Computed values

According to r²SCAN, Pd on Al's site in alpha-Al2O3 (space group R-3c) (charge +1) (remark: such values missed their lab check) has an initial-state ΔEB(O 1s) w.r.t. perfect crystal (avg. of 3 atoms at r = 2.0 Å from defect center, lower-valued of 2 site types at this r) of 1.25 eV, an initial-state O 1s core-level binding energy shift relative to the pristine crystal, averaged over 3 atoms at 2.0 Å from the defect center (higher value of 2 inequivalent site types at that distance) of 1.59 eV and an initial-state O 1s core-level binding-energy shift relative to the perfect crystal, averaged over 3 atoms 3.2 Å from the defect center of 0.40 eV. At the r²SCAN level, Nb on Zn's site in wurtzite ZnO (space group P63mc) (charge +3) (remark: such values missed their lab check) shows an initial-state O 1s ΔBE referenced to the defect-free host (1 atom, distance to defect center 1.9 Å, algebraic minimum over 2 nonequivalent sites at that distance) of 2.19 eV, an initial-state O 1s core-level binding energy shift relative to the pristine crystal, averaged over 3 atoms at 1.9 Å from the defect center (higher value of 2 inequivalent site types at that distance) of 2.27 eV and an O 1s binding energy shift relative to defect-free bulk in the initial-state approximation (single atom 2.2 Å from the defect centre) of 1.52 eV. According to r²SCAN, an O vacancy in ordered Hf0.5Zr0.5O2 (space group Pc, No. 7) (polar orthorhombic phase, alternating Hf/Zr (001) layers, charge state -2, O site coordinated by 2 Hf (2.13–2.25 Å) and 2 Zr (2.13–2.26 Å)) (remark: such values missed their lab check) has an O 1s binding energy shift relative to defect-free bulk in the initial-state approximation (single atom 3.9 Å from the defect centre) of -0.43 eV and an O 1s binding energy shift relative to defect-free bulk in the initial-state approximation (single atom 4.2 Å from the defect centre) of -0.55 eV. At the r²SCAN level, a W dopant on an In site neighboring a Li dopant on a Zn site in ZnGaInO4 (space group P2/m, No. 10) (ordered Ga/Zn rows, defect charge +2, site: In, nearest neighbors: 6 × O at 2.15–2.21 Å) (remark: such values missed their lab check) shows an O 1s binding energy shift relative to defect-free bulk in the initial-state approximation (single atom 0.9 Å from the defect centre) of 1.49 eV, an O 1s binding energy shift relative to defect-free bulk in the initial-state approximation (single atom 2.0 Å from the defect centre) of -0.06 eV, an initial-state O 1s ΔBE referenced to the defect-free host (1 atom, distance to defect center 2.4 Å, algebraic minimum over 2 nonequivalent sites at that distance) of 0.97 eV, an initial-state O 1s core-level shift (CLS, binding-energy scale) from pristine bulk for one atom in the shell 2.4 Å from the defect center, higher in value of the shell's 2 site classes of 1.22 eV, an O 1s binding energy shift relative to defect-free bulk in the initial-state approximation (single atom 2.8 Å from the defect centre) of -0.04 eV and an initial-state O 1s core-level binding energy shift relative to pristine bulk for an atom 3.1 Å from the defect center (3rd highest value among 3 inequivalent site types at that distance) of -0.10 eV.